When Rh2WO6 [No. 150] is calculated with r2SCAN+U, the lattice thermal conductivity along the a axis at room temperature from the Boltzmann transport equation with r2SCAN+U is 13.34 W m⁻¹ K⁻¹, the b-axis lattice thermal conductivity κ_l at room temperature from Boltzmann transport theory at the r²SCAN+U level is 13.34 W m⁻¹ K⁻¹, the lattice thermal conductivity along the c axis at room temperature (BTE, r2SCAN+U) is 19.61 W m⁻¹ K⁻¹, the lattice thermal conductivity along the most conductive direction at room temperature (BTE, r2SCAN+U) is 19.61 W m⁻¹ K⁻¹, the r2SCAN+U BTE phonon MFP at 50% thermal conductivity accumulation at room temperature is 145.0 nm and the κ_l,avg (300 K, isotopically pure, BTE, r²SCAN+U) is 15.57 W m⁻¹ K⁻¹.
We ran r2SCAN+U on nickel stannate [No. 148] (remark: without scattering by spins) and found that its lattice thermal conductivity along the a axis at room temperature from the Boltzmann transport equation with r2SCAN+U is 13.69 W m⁻¹ K⁻¹, its b-axis lattice thermal conductivity κ_l at room temperature from Boltzmann transport theory at the r²SCAN+U level is 13.69 W m⁻¹ K⁻¹, its lattice thermal conductivity along the c axis at room temperature (BTE, r2SCAN+U) is 14.58 W m⁻¹ K⁻¹, its lattice thermal conductivity along the most conductive direction at room temperature (BTE, r2SCAN+U) is 14.58 W m⁻¹ K⁻¹ and its κ_l,avg (300 K, isotopically pure, BTE, r²SCAN+U) is 14.27 W m⁻¹ K⁻¹.
We ran r2SCAN+U on TbBiV2W2O12 [No. 4] (remark: without scattering by spins) and found that its lattice thermal conductivity along the a axis at room temperature from the Boltzmann transport equation with r2SCAN+U is 2.70 W m⁻¹ K⁻¹, its b-axis lattice thermal conductivity κ_l at room temperature from Boltzmann transport theory at the r²SCAN+U level is 2.48 W m⁻¹ K⁻¹, its lattice thermal conductivity along the c axis at room temperature (BTE, r2SCAN+U) is 2.05 W m⁻¹ K⁻¹, its lattice thermal conductivity along the most conductive direction at room temperature (BTE, r2SCAN+U) is 2.73 W m⁻¹ K⁻¹ and its κ_l,avg (300 K, isotopically pure, BTE, r²SCAN+U) is 2.41 W m⁻¹ K⁻¹.
We ran r2SCAN+U on PbCoSiO4 [No. 4] (remark: without scattering by spins) and found that its lattice thermal conductivity along the a axis at room temperature from the Boltzmann transport equation with r2SCAN+U is 1.03 W m⁻¹ K⁻¹, its b-axis lattice thermal conductivity κ_l at room temperature from Boltzmann transport theory at the r²SCAN+U level is 1.10 W m⁻¹ K⁻¹, its lattice thermal conductivity along the c axis at room temperature (BTE, r2SCAN+U) is 1.06 W m⁻¹ K⁻¹, its lattice thermal conductivity along the most conductive direction at room temperature (BTE, r2SCAN+U) is 1.20 W m⁻¹ K⁻¹ and its κ_l,avg (300 K, isotopically pure, BTE, r²SCAN+U) is 1.06 W m⁻¹ K⁻¹.
When Ni6O7 [P-1] is calculated with r2SCAN+U (remark: without scattering by spins), the lattice thermal conductivity along the a axis at room temperature from the Boltzmann transport equation with r2SCAN+U is 10.34 W m⁻¹ K⁻¹, the b-axis lattice thermal conductivity κ_l at room temperature from Boltzmann transport theory at the r²SCAN+U level is 10.31 W m⁻¹ K⁻¹, the lattice thermal conductivity along the c axis at room temperature (BTE, r2SCAN+U) is 8.34 W m⁻¹ K⁻¹, the lattice thermal conductivity along the most conductive direction at room temperature (BTE, r2SCAN+U) is 10.49 W m⁻¹ K⁻¹ and the κ_l,avg (300 K, isotopically pure, BTE, r²SCAN+U) is 9.83 W m⁻¹ K⁻¹.
When LiFe2GaRh2O8 [No. 19] is calculated with r2SCAN+U (remark: without scattering by spins), the lattice thermal conductivity along the a axis at room temperature from the Boltzmann transport equation with r2SCAN+U is 18.22 W m⁻¹ K⁻¹, the b-axis lattice thermal conductivity κ_l at room temperature from Boltzmann transport theory at the r²SCAN+U level is 17.87 W m⁻¹ K⁻¹, the lattice thermal conductivity along the c axis at room temperature (BTE, r2SCAN+U) is 19.58 W m⁻¹ K⁻¹, the lattice thermal conductivity along the most conductive direction at room temperature (BTE, r2SCAN+U) is 19.58 W m⁻¹ K⁻¹ and the κ_l,avg (300 K, isotopically pure, BTE, r²SCAN+U) is 18.62 W m⁻¹ K⁻¹.
When HfV3O8 [No. 7] is calculated with r2SCAN+U (remark: without scattering by spins), the lattice thermal conductivity along the a axis at room temperature from the Boltzmann transport equation with r2SCAN+U is 2.76 W m⁻¹ K⁻¹, the b-axis lattice thermal conductivity κ_l at room temperature from Boltzmann transport theory at the r²SCAN+U level is 2.48 W m⁻¹ K⁻¹, the lattice thermal conductivity along the c axis at room temperature (BTE, r2SCAN+U) is 2.94 W m⁻¹ K⁻¹, the lattice thermal conductivity along the most conductive direction at room temperature (BTE, r2SCAN+U) is 3.11 W m⁻¹ K⁻¹ and the κ_l,avg (300 K, isotopically pure, BTE, r²SCAN+U) is 2.71 W m⁻¹ K⁻¹.
We ran r2SCAN+U on MgMnF4 [No. 13] (remark: without scattering by spins) and found that its lattice thermal conductivity along the a axis at room temperature from the Boltzmann transport equation with r2SCAN+U is 5.76 W m⁻¹ K⁻¹, its b-axis lattice thermal conductivity κ_l at room temperature from Boltzmann transport theory at the r²SCAN+U level is 5.75 W m⁻¹ K⁻¹, its lattice thermal conductivity along the c axis at room temperature (BTE, r2SCAN+U) is 6.79 W m⁻¹ K⁻¹, its lattice thermal conductivity along the most conductive direction at room temperature (BTE, r2SCAN+U) is 6.81 W m⁻¹ K⁻¹ and its κ_l,avg (300 K, isotopically pure, BTE, r²SCAN+U) is 6.11 W m⁻¹ K⁻¹.
When CmVO4 [I41/amd] is calculated with r2SCAN+U (remark: without scattering by spins), the lattice thermal conductivity along the a axis at room temperature from the Boltzmann transport equation with r2SCAN+U is 7.35 W m⁻¹ K⁻¹, the b-axis lattice thermal conductivity κ_l at room temperature from Boltzmann transport theory at the r²SCAN+U level is 7.35 W m⁻¹ K⁻¹, the lattice thermal conductivity along the c axis at room temperature (BTE, r2SCAN+U) is 8.81 W m⁻¹ K⁻¹, the lattice thermal conductivity along the most conductive direction at room temperature (BTE, r2SCAN+U) is 8.81 W m⁻¹ K⁻¹ and the κ_l,avg (300 K, isotopically pure, BTE, r²SCAN+U) is 7.84 W m⁻¹ K⁻¹.
We ran r2SCAN+U on Tl2Ni2O7 [Imma] and found that its lattice thermal conductivity along the a axis at room temperature from the Boltzmann transport equation with r2SCAN+U is 1.69 W m⁻¹ K⁻¹, its b-axis lattice thermal conductivity κ_l at room temperature from Boltzmann transport theory at the r²SCAN+U level is 1.95 W m⁻¹ K⁻¹, its lattice thermal conductivity along the c axis at room temperature (BTE, r2SCAN+U) is 1.25 W m⁻¹ K⁻¹, its lattice thermal conductivity along the most conductive direction at room temperature (BTE, r2SCAN+U) is 1.95 W m⁻¹ K⁻¹, its r2SCAN+U BTE phonon MFP at 50% thermal conductivity accumulation at room temperature is 1.7 nm and its κ_l,avg (300 K, isotopically pure, BTE, r²SCAN+U) is 1.63 W m⁻¹ K⁻¹.
We ran r2SCAN+U on SmBiV2W2O12 [P21] (remark: without scattering by spins) and found that its lattice thermal conductivity along the a axis at room temperature from the Boltzmann transport equation with r2SCAN+U is 2.84 W m⁻¹ K⁻¹, its b-axis lattice thermal conductivity κ_l at room temperature from Boltzmann transport theory at the r²SCAN+U level is 2.61 W m⁻¹ K⁻¹, its lattice thermal conductivity along the c axis at room temperature (BTE, r2SCAN+U) is 2.19 W m⁻¹ K⁻¹, its lattice thermal conductivity along the most conductive direction at room temperature (BTE, r2SCAN+U) is 2.85 W m⁻¹ K⁻¹ and its κ_l,avg (300 K, isotopically pure, BTE, r²SCAN+U) is 2.55 W m⁻¹ K⁻¹.
We ran r2SCAN+U on LaCrTeO6 [No. 163] (remark: without scattering by spins) and found that its lattice thermal conductivity along the a axis at room temperature from the Boltzmann transport equation with r2SCAN+U is 8.62 W m⁻¹ K⁻¹, its b-axis lattice thermal conductivity κ_l at room temperature from Boltzmann transport theory at the r²SCAN+U level is 8.62 W m⁻¹ K⁻¹, its lattice thermal conductivity along the c axis at room temperature (BTE, r2SCAN+U) is 6.27 W m⁻¹ K⁻¹, its lattice thermal conductivity along the most conductive direction at room temperature (BTE, r2SCAN+U) is 8.62 W m⁻¹ K⁻¹ and its κ_l,avg (300 K, isotopically pure, BTE, r²SCAN+U) is 7.89 W m⁻¹ K⁻¹.